{"formula": "SiO2 (amorphous, surface OH: 4.1 nm⁻²)", "case": "band of the bend of OH bonded to Si (the 4th highest in wavenumber of 4 such; 4 modes per cell) at the reacting site before the step O-H* + HfCl4 → O-HfCl3* + HCl, 1.5 nm² cell", "xc": "r²SCAN+rVV10", "remark": "one small patch, and a learned potential made the glass", "proportion of the band due to the named motion [%]": 67}
{"formula": "hydrogen-covered 2×1 silicon (001) surface", "case": "band of the bend of H bonded to Ge and Si (mixed with the bend of GeH bonded to two Si; the lower in wavenumber of 2 such; one mode per cell) at the reacting site after the step H* + H* → H2(g) (with both atoms from the first of two neighbouring top atoms that aren't dimerised (SiH-H and GeH-H); each site atom also has an outer H), 2.4 nm² cell", "xc": "r²SCAN+rVV10", "remark": "the product may have lower forms", "proportion of the band due to the named motion [%]": 73}
{"formula": "hydroxylated α-Al2O3(0001), with 15.3 bridging OH per nm²", "case": "band of the antisymmetric Mo-F stretch of F bonded to Mo (mixed with the skeletal bend at Al bonded to six O; one mode per cell) at the reacting site after the step O-H* + O-MoF5* → (O)2MoF4* + HF (earlier: MoF6 binds at O-H and loses F as HF), 1.4 nm² cell", "xc": "r²SCAN+rVV10", "remark": "the product may have lower forms; less sure, as it couples to atoms that were held", "proportion of the band due to the named motion [%]": 51}
{"formula": "(0001) face of beta-Si3N4 carrying 6.0 NH2 sites and 6.0 NH sites per nm²", "case": "band of the twist of NH2 bonded to two Si (mixed with the Mo-N stretch of N bonded to Mo and Si; the higher in wavenumber of 2 such; one mode per cell) at the reacting site after the step N-MoF5* + N2H4 → N-MoF4(NHNH2)* + HF (earlier: MoF6 binds at N-H and loses F as HF; one surface proton had also moved), 1.5 nm² cell", "xc": "r²SCAN+rVV10", "remark": "the product may have lower forms", "proportion of the band due to the named motion [%]": 49}
{"formula": "AlN(0001) with H2O on one quarter of the topmost Al atoms and OH on all the others", "case": "band of the torsion of OH bonded to Al (mixed with the torsion of OH2 bonded to Al; one mode per cell), 1.0 nm² cell", "xc": "r²SCAN+rVV10", "remark": "the slab has an unscreened polarization field; noisy force constants", "proportion of the band due to the named motion [%]": 59}
{"formula": "hydroxyl-terminated monoclinic HfO2(-111) with 2.3 terminal and 2.3 bridged OH per nm²", "case": "band of the torsion of OH bonded to Hf (mixed with the motion of the slab's own bonds; one mode per cell) at the reacting site before the step O-H* + Hf(OMe)4 → O-Hf(OMe)3* + MeOH, 1.3 nm² cell", "xc": "r²SCAN+rVV10", "remark": "less sure, as it couples to atoms that were held", "proportion of the band due to the named motion [%]": 63}
{"formula": "bare (0001)-oriented Ru", "case": "band of the rock of CH3 bonded to three Ru (the lower in wavenumber of 2 such; one mode per cell) at the reacting site before the step Me* + H* → CH4 (earlier: CH4 dissociates at a bond to H), 1.0 nm² cell", "xc": "r²SCAN+rVV10", "proportion of the band due to the named motion [%]": 76}
{"formula": "H:Si0.5Ge0.5(100)-2×1 with both atoms of every dimer singly H-terminated", "case": "band of the Mo-Si stretch of Si bonded to two Ge, Mo and Si (mixed with the motion of the slab's own bonds; one mode per cell) at the reacting site after the step Si-H* + MoO2Cl2 → Si-MoO2Cl* + HCl, 1.2 nm² cell", "xc": "r²SCAN+rVV10", "remark": "one random arrangement of the alloy; the product may have lower forms; less sure, as it couples to atoms that were held", "proportion of the band due to the named motion [%]": 51}
{"formula": "GaN(0001) with NH3 on one quarter of the topmost Ga atoms and NH2 on all the others", "case": "band of the torsion of NH2 bonded to Ga (the highest in wavenumber of 4 such; one mode per cell), 1.0 nm² cell", "xc": "r²SCAN+rVV10", "remark": "the slab has an unscreened polarization field", "proportion of the band due to the named motion [%]": 76}